Computed values

r2SCAN gives an O atom (bonded to 3 In and 1 Ga; 3.75 Å from the defect) at an O vacancy (charge +2; the missing O was bonded to 2 In, 1 Ga and 1 Zn; nearest metals Ga at 2.2 Å, Zn at 2.4 Å, In at 2.4 Å, In at 3.0 Å and Zn at 3.4 Å) in amorphous InGaZnO4 (remark: not checked against measurements; a learned potential made the glass; without the cell's charged background, about 0.2 eV higher per unit of positive charge; with the core hole its sign may differ) an O 1s XPS binding energy shift (initial-state approximation) referenced to the mean of all O sites in the defect-free film of -0.14 eV and an initial-state ΔBE(O 1s) vs. the same atom without the defect of 0.04 eV.
r2SCAN gives an O atom (bonded to 1 In, 1 Ga and 2 Zn; 2.79 Å from the defect) at an O vacancy holding one H (charge -1; as H on metal; the missing O was bonded to 1 In, 1 Ga and 1 Zn; nearest metals Zn at 1.5 Å, Ga at 1.6 Å, In at 2.4 Å, Ga at 3.1 Å and Zn at 3.3 Å) in amorphous multicomponent oxide with In, Ga and Zn cations in a mole ratio of 1:3:2 (remark: not checked against measurements; a learned potential made the glass; the structure isn't a minimum in HSE06; metals trap two of the electrons, and in HSE06 such forms are almost never as stable as charge +1; without the cell's charged background, about 0.2 eV higher per unit of positive charge; with the core hole its sign may differ) an O 1s XPS binding energy shift (initial-state approximation) referenced to the mean of all O sites in the defect-free film of 0.12 eV and an initial-state ΔBE(O 1s) vs. the same atom without the defect of -0.02 eV.
r2SCAN predicts that an O atom (bonded to 3 In; 3.05 Å from the defect) at interstitial H (charge -1; as a hydroxyl; nearest metals Zn at 2.4 Å, Zn at 2.4 Å, Zn at 2.6 Å, In at 2.6 Å and In at 2.7 Å) in amorphous multicomponent oxide with In, Ga and Zn cations in a mole ratio of 3:1:2 (remark: not checked against measurements; a learned potential made the glass; it may ionize in a larger cell; metals trap two of the electrons, and in HSE06 such forms are almost never as stable as charge +1; without the cell's charged background, about 0.2 eV higher per unit of positive charge; with the core hole its sign may differ) has an O 1s XPS binding energy shift (initial-state approximation) referenced to the mean of all O sites in the defect-free film of 0.25 eV and an initial-state ΔBE(O 1s) vs. the same atom without the defect of 0.01 eV.